Compound  Space group  Case  Theory  Remark  Result
SbNTe  P2_1/c  -  PBEsol+D3  -  theoretical bandgap 0.30 eV
LiZrSe2  P-3m1  -0.75% uniaxial strain along [0001]  WC  -  theoretical bandgap 0.00 eV
Ca2Rh  I4/mmm  -  SevenNet-0 (machine-learned potential)  doubtful: it relaxed to a cell whose proportions differ from the given one's by over 8%  B_0 39 GPa
Mg3CuGa3Ge2  P-62m  -  PBEsol  -  V/N 17.3 Å^3/atom
CaLuTeSe  R3m  -  PBEsol  -  electrical resistivity at 300 K 32.0 μΩ-cm
Ti2Pt2Ni2InAl  P-4m2  at 6 GPa  MACE-MPA-0 (machine-learned potential)  -  V/N 14.4 Å^3/atom
Sc2BiAs  R-3m  -  PBEsol  -  B_0 78 GPa
Hf2MoPt  P4/mmm  -  rev-vdW-DF2  -  density of electronic states g(E) within roughly 0.2 eV on either side of the Fermi level 0.687 states/eV per atom; Fermi-surface average of v_F 4.091 10⁵ m/s
MoSi2-type Au2Al  I4/mmm  +0.5% biaxial strain in the (001) plane  HSE12  -  lowest zone-centre optic mode frequency (negative when imaginary) 88.70 1/cm
AgIn2AsS2  I-4m2  pressure: 1 GPa  HSE06  -  V/N 25.6 Å^3/atom
ScAg3As2O8  C2/m  +3% uniaxial strain along [010]  PBEsol  doubtful  mean electronic dielectric constant ε_∞ 4.769; static refractive index n(0) averaged over directions 2.184
ordered PbSe0.75S0.25  Cm  -  PBEsol  doubtful  directionally averaged hole effective mass (harmonic mean) 0.781 m₀